{"formula": "(151) orthorhombic TaTiB3 surface", "sg": "Cmcm, No. 63", "xc": "r2SCAN", "electron work function [eV]": 4.05}
{"formula": "hexagonal TiGaTe2", "sg": "P63/mmc, No. 194", "xc": "r2SCAN", "remark": "the magnetic order is undecided", "maximum on-site magnetic moment [μ_B]": 0.97, "net magnetization [T]": 0.12, "abs(P(E_F)) [%]": 91, "energy change from FM to the most stable non-FM ordering [meV per magnetic atom]": 5}
{"formula": "Zr3TiO8", "sg": "I-42m", "case": "(001) surface", "xc": "the study of adsorption in HSE06 (starting from r2SCAN's structures)", "remark": "on one of two sides that nearly tie", "E_ads(F) from HSE06 [eV]": 1.49}
{"formula": "(110) tetragonal Cd4TeSe3 surface", "sg": "I-42m, No. 121", "xc": "r2SCAN", "surface energy per unit area [J/m^2]": 0.33}
{"formula": "BeZr2SiTe2", "sg": "P-4m2", "xc": "r2SCAN", "remark": "the magnetic order is undecided", "magnetic moment per atom [μB per atom]": 0.00}
{"formula": "orthorhombic ZnY2BaO5", "sg": "Pnma, No. 62", "xc": "HSE06", "calculated electronic band gap [eV]": 4.71}
{"formula": "orthorhombic FeGe", "sg": "Immm, No. 71", "xc": "r2SCAN", "ΔH_f [eV per atom]": 0.00}
{"formula": "trigonal Hg6NbCsP13", "sg": "P-3, No. 147", "xc": "r2SCAN+rVV10", "ΔH_f [eV per atom]": 0.00}
{"formula": "BaNi4O8", "sg": "R-3m", "xc": "r2SCAN+U, with faces that a learned potential relaxed and DFT didn't", "energy of formation of a 5 nm nanocrystal based on surface slabs optimised with an ML potential instead of DFT [eV per atom]": -1.151}
{"formula": "rhombohedral Sr4BaO5", "sg": "R-3m, No. 166", "xc": "r2SCAN", "ΔH_f [eV per atom]": -2.87}
{"formula": "rhombohedral Zr3Sc4N8", "sg": "R-3m, No. 166", "xc": "HSE06", "calculated electronic band gap [eV]": 0.19}
{"formula": "(130) tetragonal Al4ThC4 surface", "sg": "I4/m, No. 87", "xc": "r2SCAN", "VBM depth below vacuum [eV]": 4.23}
{"formula": "Ca18Mg5PtO24", "sg": "P1", "xc": "PBE0", "magnetic moment per atom [μB per atom]": 0.00}
{"formula": "TiWC2", "sg": "R-3m", "xc": "r2SCAN", "incompressibility [GPa]": 330}
{"formula": "triclinic MgV2Si4O11HF", "sg": "P1, No. 1", "xc": "r2SCAN+U", "shear modulus [GPa]": 26, "E [GPa]": 67}
{"formula": "Sm3AlS6", "sg": "Cmc21", "xc": "r2SCAN", "shear modulus [GPa]": 30, "E [GPa]": 80}
{"formula": "(010) triclinic WLi4O5 surface", "sg": "P-1, No. 2", "xc": "r2SCAN", "VBM depth below vacuum [eV]": 5.96}
{"formula": "triclinic W2Te2SeS", "sg": "P-1, No. 2", "xc": "r2SCAN+rVV10", "incompressibility [GPa]": 48}
{"formula": "monoclinic CaBa2Li4Si2N6", "sg": "C2/m, No. 12", "xc": "r2SCAN", "incompressibility [GPa]": 92}
{"formula": "rhombohedral Zn12Zr4Sr2Na", "sg": "R3m, No. 160", "xc": "r2SCAN+rVV10", "shear modulus [GPa]": 29, "E [GPa]": 71}
{"formula": "GdIn7TeSe19", "sg": "P1", "xc": "r2SCAN+rVV10", "ΔH_f [eV per atom]": -0.55}
{"formula": "SiAs4Te7", "sg": "P-3m1", "xc": "r2SCAN+D4", "incompressibility [GPa]": 36}
{"formula": "Cs2HfO2(O2)", "sg": "C2/c", "xc": "r2SCAN", "volume per atom [Å^3/atom]": 19.9}
{"formula": "orthorhombic PbO", "sg": "Pcca, No. 54", "xc": "r2SCAN+rVV10", "ΔH_f [eV per atom]": -1.24, "measured": "PbO (litharge, tetragonal, B10 type, P4/nmm): formation enthalpy -219.2 kJ/mol (298 K)"}
{"formula": "orthorhombic AgCs2SeCl", "sg": "Cmc21, No. 36", "xc": "optB86b-vdW", "ΔH_f [eV per atom]": -1.25}
{"formula": "triclinic W4MgO12", "sg": "P1, No. 1", "xc": "r2SCAN+U", "shear modulus [GPa]": 77, "E [GPa]": 186}
{"formula": "DyIn3O6", "sg": "Pcca", "xc": "HSE06", "remark": "4f levels left out", "calculated electronic band gap [eV]": 3.12}
{"formula": "monoclinic Hf3ScCsN5", "sg": "C2/m, No. 12", "xc": "r2SCAN+rVV10", "volume per atom [Å^3/atom]": 18.0}
{"formula": "hexagonal ZrY5N6", "sg": "P63/mmc, No. 194", "case": "dilute O solute", "xc": "r2SCAN", "ΔH_sol(O on N site) [eV]": -7.36, "enthalpy of solution of O substituting for N at the solubility limit [eV]": -0.47, "volume change per O atom substituting for N [Å3]": -1.9}
{"formula": "tetragonal Ge3SiO8", "sg": "P-4, No. 81", "xc": "r2SCAN", "calculated electronic band gap [eV]": 4.92}
{"formula": "trigonal Nb3Y6C8", "sg": "P-31m, No. 162", "xc": "r2SCAN", "magnetic moment per atom [μB per atom]": 0.05}
{"formula": "monoclinic AlZnMgNaTe4", "sg": "Pc, No. 7", "xc": "the study of doping limits (r2SCAN, against HSE06's band edges)", "p-type pinning energy relative to the VBM [eV]": 0.90, "n-type doping limit below the conduction band minimum [eV]": 0.68, "minimum of the electron and hole doping limits [eV]": 0.68}